Crystal	System	Functional	Remark	Harmonic wavenumber [cm-1]
clean Si(001)-2×1	band of the Si-Si stretch of Si bonded to two Cl and two Si (mixed with the motion of the slab's own bonds; the lower in wavenumber of 2 such; one mode per cell) at the reacting site after the step SiCl2(g) → SiCl2* (at the two atoms of one dimer (bare Si and bare Si)), 2.4 nm² cell	PBEsol	the product may have lower forms; less sure, as it couples to atoms that were held	424